Simulation summary

formula & symmetry & system & functional & remark & result \\
\hline
the aqueous conversion of [Co(SO4)2(H2O)4]²⁻ (octahedral, quartet, ligand bound by 2 sulfuryl O) to [Co(SO4)2(H2O)3]²⁻ (square pyramidal, quartet, ligand bound by 2 sulfuryl O) & - & balanced by liquid water; ligand, in any protonation state: sulfate & PBE0-D3(BJ)/SMD//B3LYP-D4 with no outer waters & not checked against measurements & standard Gibbs energy change at 25 °C 14.3 kJ/mol \\
oxygen at the Σ9 (221)[1-10] symmetric tilt grain boundary in fcc copper & - & one solute atom per 0.77 nm² & RPBE & only its sign in r2SCAN was checked against measurements & Rice-Wang change in the work of separation per solute atom (negative if embrittling) (solute at its most stable site on either fracture surface) -1.31 eV \\
step from cyclo[CCCH$_{2}$CH$_{2}$CCCH$_{2}$CH]* and O* (initial state) to cyclo[CCCH$_{2}$CHCCCHCH$_{2}$]* and OH* (final state) on the Rh(211) facet & - & - & optB88-vdW//rev-vdW-DF2 & not checked against measurements & reaction energy (each species adsorbed separately) -0.15 eV \\
an isolated pair of neutral Fe and Os atoms & - & lowest electronic state found, classical scattering by the repulsive part of the potential, Fe striking Os at rest, by laboratory energy & scalar-relativistic r2SCAN & not checked against measurements & nuclear stopping cross section (at 129 eV) 178 eV Å²; nuclear stopping cross section (at 388 eV) 358 eV Å²; nuclear stopping cross section (at 1294 eV) 705 eV Å²; nuclear stopping cross section (at 3881 eV) 1180 eV Å² \\
monoclinic ordered Hf$_{0.5}$Zr$_{0.5}$O$_{2}$ & Pc & Ti atom occupying a Hf lattice site, polar orthorhombic phase, Hf and Zr in alternate (001) planes, charge 0 & r2SCAN meta-GGA & such values missed their lab check & initial-state O 1s binding-energy shift from the perfect crystal (one atom 1.9 Å from the defect's centre) 0.38 eV; initial-state O 1s binding-energy shift from the perfect crystal (one atom 2.0 Å from the defect's centre, the lower in value of 2 sorts there) 0.12 eV; initial-state O 1s binding-energy shift from the perfect crystal (one atom 2.0 Å from the defect's centre, the higher in value of 2 sorts there) 0.20 eV; initial-state O 1s binding-energy shift from the perfect crystal (mean over 2 atoms 2.1 Å from the defect's centre) 0.03 eV; initial-state O 1s binding-energy shift from the perfect crystal (one atom 2.2 Å from the defect's centre) -0.06 eV; initial-state O 1s binding-energy shift from the perfect crystal (one atom 2.4 Å from the defect's centre) -0.22 eV \\
Co4SnSb12 & Im-3 & - & r2SCAN meta-GGA & - & lattice constant a 9.137 Å \\
gas-phase reaction GeF4(NCMe) → GeF4 + MeCN & - & NCMe: acetonitrile & CCSD(T)//PBE0-D3(BJ) & not checked against measurements & bond dissociation enthalpy at 298 K 24.2 kJ/mol \\
W(110) (clean surface) & - & reaction MoO2Cl2 → MoO2Cl* + Cl* at a full inhibitor layer of dichlorodimethylsilane (bound by SiMe2Cl2 → SiC2H6* + 2 Cl*; 2.0 per nm²), less one molecule per cell,, 1.48 nm² cell & rev-vdW-DF2//r2SCAN+rVV10 & not checked against measurements & reaction energy (from the separated reactants to the adsorbed products) -4.11 eV \\
gaseous MoCl4(SH) & - & name: tetrachloro(sulfanyl)molybdenum & ωB97M-V//ωB97X-D3(BJ) & not checked against measurements & adiabatic ionization energy (the cation is in loosely held pieces) 8.33 eV \\
amorphous In-Ga-Zn oxide (In:Ga:Zn = 4:1:1) & - & In atom (bonded to 5 O; 3.70 Å from the defect) at interstitial H (charge +1; as a hydroxyl; nearest metals Ga at 2.4 Å, In at 2.6 Å, In at 2.6 Å, In at 2.9 Å and Ga at 3.2 Å) & LAK on r2SCAN geometries & such values missed their lab check, which had only other elements; a learned potential made the glass & quadrupole coupling C_Q of ¹¹⁵In 263 MHz \\
gaseous NBr3⁺ & - & doublet, cation of: nitrogen tribromide & ωB97X-D3(BJ) & - & zero-point energy 0.152 eV \\
beta-Ga$_{2}$O$_{3}$ & - & complex formed by a Mg atom occupying a Ga lattice site and a F atom occupying an O lattice site, in its lowest form at each charge & HSE06 hybrid DFT & the supercell may bias an open shell's anisotropy; not checked against measurements & change in formation energy at a hydrostatic volume change of -1.5% (charge +1, Fermi level at the valence band top) 80 meV; change in formation energy at a hydrostatic volume change of +1.5% (charge +1, Fermi level at the valence band top) -85 meV; change in formation energy at -2% biaxial strain in the (001) plane (charge +1, Fermi level at the valence band top) 133 meV; change in formation energy at +2% biaxial strain in the (001) plane (charge +1, Fermi level at the valence band top) -55 meV; change in formation energy at -1% strain under uniaxial stress along [100] (charge +1, Fermi level at the valence band top) 6 meV; change in formation energy at +1% strain under uniaxial stress along [100] (charge +1, Fermi level at the valence band top) -4 meV \\